the gas-phase protolysis Zr(N(CH3)2)4 + HCl → Zr(N(CH3)2)3Cl + HN(CH3)2 by ωB97X-D3(BJ) -> reacting Zr-N bond length in reactant 1 2.05 Å, Mayer bond order of the reacting Zr-N bond in the first reactant 0.90, first reactant's Hirshfeld charge on zirconium 0.67 e, separation between the H and Cl atoms of the second reactant's reacting bond 1.28 Å, H-Cl Mayer BO (reacting bond, reactant 2) 0.99